First-principles data

Hg5MnSe2Te4 (space group P3m1) | vdW-DF-cx (remark: not the ground state) | density of states within about 0.4 eV of the Fermi energy: 0.099 states/eV per atom | spin polarisation in the vicinity of the Fermi level: 4.77 % | maximum site-projected spin moment: 4.233 μ_B
FeCo5 (space group P-62m) | PBEsol+SOC | density of states within about 0.4 eV of the Fermi energy: 1.303 states/eV per atom | maximum site-projected spin moment: 2.358 μ_B | highest atom-resolved orbital moment mL in absolute value: 0.081 μ_B | alloy formation energy referenced to the P63/mmc phases of cobalt and iron: 34.64 meV per atom
In3Al3PN5 (space group P3m1) | HSE06 | density of states within about 0.4 eV of the Fermi energy: 0.065 states/eV per atom
Sc4PdPt3Zn2 (space group Cm) | r²SCAN | density of states within about 0.4 eV of the Fermi energy: 0.598 states/eV per atom | largest normal-mode wavenumber at the simulation cell's Brillouin-zone center: 267.8 cm^-1 | mixing enthalpy with respect to Immm Sc2Pd2Zn and Immm Sc2Pt2Zn: -4.387 meV per atom
VRh3 (space group R-3m) | r²SCAN | density of states within about 0.4 eV of the Fermi energy: 0.681 states/eV per atom | largest normal-mode wavenumber at the simulation cell's Brillouin-zone center: 277.2 cm^-1
WMoPt4 (space group P4/mmm) | WC | density of states within about 0.4 eV of the Fermi energy: 0.708 states/eV per atom
Cd2SnPbGe2P2As2 (space group P1) | vdW-DF2 | density of states within about 0.4 eV of the Fermi energy: 0.225 states/eV per atom
Zr4Ta4SiGe3 (space group Amm2) | PBEsol | density of states within about 0.4 eV of the Fermi energy: 0.509 states/eV per atom